Compound & Case & Method & Remark & Momentum-transfer cross section at 100 eV [Å²] & Momentum-transfer cross section at 300 eV [Å²] & Momentum-transfer cross section at 1000 eV [Å²] & Momentum-transfer cross section at 3000 eV [Å²] \\
\hline
Co + Rh system (two neutral atoms in free space) & CM-frame energies, classical scattering off the repulsive wall of the lowest electronic state found & scalar-relativistic MP2 & not checked against measurements; less sure, as one determinant describes the pair poorly; far from CCSD(T), as second order isn't enough & 3.69 & 2.41 & 1.38 & 0.750 \\